Computed values

a-InGaZnO₄, O atom (bonded to 1 In, 1 Ga and 1 Zn; 2.93 Å from the defect) at an O vacancy (charge +2; the missing O was bonded to 1 In, 2 Ga and 1 Zn; nearest metals Ga at 2.3 Å, In at 2.4 Å, Ga at 2.5 Å, Ga at 2.8 Å and Zn at 2.9 Å); LAK on r2SCAN geometries (remark: such values missed their lab check; a learned potential made the glass); ¹⁷O NMR quadrupolar coupling parameter C_Q 4.29 MHz
alpha-quartz silicon(IV) oxide [P3₂21, trigonal], defect pair of a F interstitial defect and Mg on the Si site, charge -2, spin 1/2, about C1 symmetry, nucleus: Si with 4 O at 1.59 to 1.62 Å, 3.25 Å from the atom with the most spin; PBEsol on HSE06 geometries (remark: the isotropic part lacks core polarization); isotropic hyperfine constant a(²⁹Si) 4.01 MHz; axial component b of the ²⁹Si hyperfine tensor (A∥ = a + 2b) -0.37 MHz